{"formula": "RbThCuS3", "sg": "Cmcm", "xc": "r2SCAN+D4+SOC", "remark": "doubtful: it includes the strain energy of another functional's geometry", "heat of formation [eV atom⁻¹]": -1.74}
{"formula": "orthorhombic CsNbWO₆", "sg": "Imma", "xc": "AM05", "remark": "doubtful: it includes the strain energy of another functional's geometry", "heat of formation [eV atom⁻¹]": -2.51}